We ran DFT (PBEsol) on the (100) surface of Sc3AlN4 (I4/mmm) (8.8 Å film) and found that its surface formation energy is 1.22 J/m2. We ran DFT (PBE) on the (101) surface of Ni2B (I4/mcm) (6.5 Å film) and found that its surface formation energy is 2.24 J/m2. We ran PET-OMat-S (machine-learned potential) on C1 V1 W1(100) surface (No. 31) (thickness t = 5.9 Å) and found that its surface formation energy is 3.32 J/m2. When Al1 B1 N2(112̄0) surface (No. 156) (thickness t = 4.3 Å) is calculated with r2SCAN meta-GGA, the surface formation energy is 1.62 J/m2. We ran vdW-DF on the (110) facet of titanium nitride (TiN) (thickness t = 5.9 Å) (remark: doubtful: it includes the strain energy of another functional's geometry) and found that its surface formation energy is 2.77 J/m2. We ran DFT (PBE) on ordered Sn₀.₅Ge₀.₅O₂(100) surface (No. 119) (thickness t = 7.8 Å) and found that its surface formation energy is 0.72 J/m2. As measured, ZnSe (F-43m) has a surface energy of 0.6 J/m² ((110) face, fracture energy, fracture experiments). We ran r²SCAN+D4 on 2H-zinc selenide(112̄0) surface (thickness t = 6.1 Å) (remark: doubtful: it includes the strain energy of another functional's geometry) and found that its surface formation energy is 0.50 J/m2. When zinc-blende cadmium sulfide(110) surface (No. 216) (thickness t = 12.4 Å) is calculated with PET-OMat-S (machine-learned potential), the surface formation energy is 0.35 J/m2.